thermal ALD of MoSi2 on Mo/Si-terminated tetragonal MoSi2(110) from Mo(CO)6, then SiHCl3, then H2, doses: 10 Pa for 2 s then 100 Pa for 10 s then 100 Pa for 10 s, with 5 s purges / a mean-field microkinetic model on rev-vdW-DF2 (worse than guessing on published processes) (remark: this model missed its lab check; growth from the precursor alone may be false; the model has no sink for the precursor's carbon, so any that stays limits growth; some by-products' volatility is assumed; unlimited, CVD-like growth from an endless supply of gas, with solid C favoured) / net growth per cycle of molybdenum at a deposition temperature of 300 °C 2.1 atoms/nm² / net growth per cycle of silicon at a deposition temperature of 300 °C 4.3 atoms/nm²
cleavage of CH<sub>3</sub>NH<sub>2</sub>* into CH<sub>3</sub>NH* and H* on Al/Cu-terminated η2-CuAl(001) (setting with b shortest and a longest) / RPBE//rev-vdW-DF2 / activation barrier relative to the adsorbed reactant 1.10 eV / E<sub>a</sub>,app (from the gas-phase reactant) 0.30 eV
α-cristobalite SiO2(101) with 4.9 single silanols per nm², band of the Si-O stretch of O bonded to Mg and Si (the higher in wavenumber of 2 such; one mode per cell) at the reacting site before the step Mg-O-H* + HfCl4 → Mg-O-HfCl3* + HCl (earlier: MgCp2 binds at O-H and loses Cp as CpH, then H2O replaces the grafted group's Cp with OH, releasing CpH), 1.6 nm² cell / GGA-PBEsol (remark: such values missed their lab check in r2SCAN+rVV10; other bonds also changed, which the equation doesn't show) / harmonic vibrational wavenumber ν̃ 1086 cm-1
O vacancy with 2 N in place of 2 O beside it near the interface of orthorhombic HfO2(100) on amorphous SiO2, 0.7 Å from interface 1, on the orthorhombic HfO<sub>2</sub> side / r²SCAN (remark: one site in one model; a lower state of another sort isn't counted; involves a charge at which two N have bonded as N2 or its anion; the defect moves or rebonds away from this site; includes a wider rearrangement of the stack; not checked against measurements) / passivation reaction energy (negative if exothermic) exchanging atoms with N2 molecules and O2 molecules (Fermi level at mid-gap of orthorhombic HfO2) 6.88 eV
GaP (F-43m) with S on 3.12% of the P sites (7.7×10²⁰ cm⁻³), periodic array of neutral dopants, at the undoped r2SCAN lattice, no spin-orbit coupling / r²SCAN (remark: not checked against measurements) / number of conduction electrons per impurity atom 1
C interstitial near the amorphous SiO<sub>2</sub>/amorphous InGaZnO<sub>4</sub> interface, in a-InGaZnO<sub>4</sub>, 1.4 Å from interface 2, nearest neighbours 1 Ga + 2 O (q = +2) and 2 O + 1 Zn (q = 0) / HISS (remark: one site in one model; includes a wider rearrangement of the stack; the defect moves or rebonds away from this site; not converged with the cell's size; the same calculation in HSE06 missed its lab check) / effective electron correlation energy, U_eff, of the defect in charge state +1 -1.84 eV
amorphous In-Zn oxide (In:Zn = 1:3), O atom (bonded to 1 In and 3 Zn; 3.12 Å from the defect) at interstitial H (charge +1; as a hydroxyl; nearest metals Zn at 2.2 Å, Zn at 2.5 Å, In at 2.7 Å, In at 2.8 Å and Zn at 2.8 Å) / LAK on r²SCAN geometries (remark: such values missed their lab check; a learned potential made the glass) / nuclear quadrupole coupling constant C_Q of ¹⁷O 3.32 MHz
the reaction Mo(C6H6)2* → Mo(C6H6)* + C6H6* on Mo(110) precovered with 4.6 O per nm², 1.75 nm² cell / RPBE//rev-vdW-DF2 (remark: the path may rise further; only an estimate, as no saddle converged) / activation barrier relative to the adsorbed reactant 0.78 eV